DFT results

Within PBEsol on r²SCAN+rVV10 geometries, an m-Hf$_{0.5}$Zr$_{0.5}$O$_2$ (111) slab in vacuum (P21/c, 6 cation layers) (Hf and Zr in alternate planes, bare, doped with 1 Ge for Hf per 49 Å² cell, dopants in the middle layers) (remark: not checked against measurements) is found to have a solution energy (rutile GeO$_2$ consumed, monoclinic HfO$_2$ formed) of 1.031 eV per Ge and an absolute value of the change in the vacuum potential jump on dopant incorporation of 0.19 eV.